La6SbSe2S3 (space group C2/m) by r²SCAN+rVV10 -> average imaginary part of the interband relative permittivity (800–2500 nm) 21
WCo$_{7}$ (space group P-6m2) by r2SCAN -> average imaginary part of the interband relative permittivity (800–2500 nm) 50
ThMgSn (space group I4/mmm) by r2SCAN -> average imaginary part of the interband relative permittivity (800–2500 nm) 22
Sc$_{5}$SbTe$_{5}$ (space group C2/m) by r²SCAN+rVV10 -> average imaginary part of the interband relative permittivity (800–2500 nm) 6.1
Nb$_{5}$Cr$_{4}$Fe (space group P4/mmm) by r2SCAN -> average imaginary part of the interband relative permittivity (800–2500 nm) 33
ScRu$_{2}$B$_{3}$ (space group Cmcm) by r2SCAN -> average imaginary part of the interband relative permittivity (800–2500 nm) 20
HfBi (space group Cmcm) by r2SCAN -> average imaginary part of the interband relative permittivity (800–2500 nm) 28
SrMg$_{2}$Si$_{2}$ (space group I4/mmm) by r2SCAN -> average imaginary part of the interband relative permittivity (800–2500 nm) 6.7
Ca3ZrNb2N6 (space group C2/m) by r2SCAN -> average imaginary part of the interband relative permittivity (800–2500 nm) 2.0
HfRu$_{2}$RhB (space group P4/mmm) by r2SCAN -> average imaginary part of the interband relative permittivity (800–2500 nm) 17
Y$_{2}$TiRh$_{4}$P$_{3}$ (space group P-4m2) by r2SCAN -> average imaginary part of the interband relative permittivity (800–2500 nm) 25
Ta$_{4}$Sn (space group C2/m) by r2SCAN -> average imaginary part of the interband relative permittivity (800–2500 nm) 46
AgMgIn$_{4}$Se$_{8}$ (space group R3m) by r²SCAN+rVV10 -> average imaginary part of the interband relative permittivity (800–2500 nm) 4.6
Y$_{2}$MgHfN (space group P4/mmm) by r2SCAN -> average imaginary part of the interband relative permittivity (800–2500 nm) 14
Fe4Rh5Pt (space group P4/mmm) by r2SCAN -> average imaginary part of the interband relative permittivity (800–2500 nm) 42
Ag$_{8}$ZnAl$_{4}$ (space group C2/m) by r2SCAN -> average imaginary part of the interband relative permittivity (800–2500 nm) 31
Y4PtSn8 (space group Pmm2) by r2SCAN -> average imaginary part of the interband relative permittivity (800–2500 nm) 37
MgHf4InN2 (space group P-6m2) by r2SCAN -> average imaginary part of the interband relative permittivity (800–2500 nm) 34
Sc2ZnSi2 (space group P4/mbm) by r2SCAN -> average imaginary part of the interband relative permittivity (800–2500 nm) 32
Ti$_{4}$TaNi$_{5}$Sn$_{5}$ (space group R3m) by r2SCAN -> average imaginary part of the interband relative permittivity (800–2500 nm) 3.9
LaMg2Cu2Sn2 (space group R-3m) by r2SCAN -> average imaginary part of the interband relative permittivity (800–2500 nm) 17
LaAu$_{11}$Ga (space group C2/m) by r2SCAN -> average imaginary part of the interband relative permittivity (800–2500 nm) 52
Ca$_{2}$Pd$_{6}$GeB (space group R-3m) by r2SCAN -> average imaginary part of the interband relative permittivity (800–2500 nm) 30
Ir$_{8}$Cu (space group I4/mmm) by r2SCAN -> average imaginary part of the interband relative permittivity (800–2500 nm) 116
HfPdGa2 (space group Pnma) by r2SCAN -> average imaginary part of the interband relative permittivity (800–2500 nm) 33
TbRuSi (space group Pnma) by r2SCAN -> average imaginary part of the interband relative permittivity (800–2500 nm) 26
YCoNiB$_{2}$ (space group I-4m2) by r2SCAN -> average imaginary part of the interband relative permittivity (800–2500 nm) 26
YAgZn (space group P63/mmc) by r2SCAN -> average imaginary part of the interband relative permittivity (800–2500 nm) 35
Zr$_{2}$IrPt$_{3}$Si$_{4}$ (space group P-4m2) by r2SCAN -> average imaginary part of the interband relative permittivity (800–2500 nm) 20
ScZr2Ni3 (space group P4/mmm) by r2SCAN -> average imaginary part of the interband relative permittivity (800–2500 nm) 24
Ca$_{2}$MgGa$_{4}$Al$_{3}$ (space group P-4m2) by r2SCAN -> average imaginary part of the interband relative permittivity (800–2500 nm) 21
LaRu$_{2}$B$_{2}$ (space group I4/mmm) by r2SCAN -> average imaginary part of the interband relative permittivity (800–2500 nm) 9.0